Simulation summary

Within HSE06+D3(BJ), trigonal Cu2Ga2S3Te [P3m1, trigonal] is found to have a mean atomic volume of 19.6 A^3/atom.

triclinic Pt10SiGe [P-1, triclinic] was studied in r2SCAN meta-GGA, where its N(E) within ~0.4 eV of EF equals 0.753 states/eV per atom.